According to HSE, BiSbTe2O7 (C2/c, monoclinic) has a calculated bandgap energy of 3.4 eV.
At the HSE12s level, Ga2CuSbSe2 (I-4m2, tetragonal) shows a calculated bandgap energy of 0.4 eV.
According to sX-LDA, ordered Ba0.5Sr0.5O2 (C2/m, monoclinic) has a calculated direct band gap of 4.851 eV and an optical transition energy (median) of 11.91 eV.
At the HSE level, MoCr3Al2C2 (P3m1) (+1% biaxial strain in the (10-10) plane) shows a density of states within about 0.2 eV of the Fermi energy of 0.337 states/eV per atom, a strain energy per atom of 3.176 meV atom⁻¹ and an average in-plane stress (tensile positive) of 4.581 GPa.